With PBEsol on HSE06 geometries, we obtain for Ge substituting for Mg in periclase (magnesium monoxide) (charge +1, spin 1/2, about Oh symmetry, nucleus: Mg with 6 O at 2.07 to 2.13 Å, 3.01 Å from the atom with the most spin, mean of 12 alike) (remark: this charge is never the stable one; the isotropic part lacks core polarization) an isotropic HFCC of magnesium-25 of 0.26 MHz and a ²⁵Mg axial hyperfine parameter b (A∥ = a + 2b) of -0.08 MHz.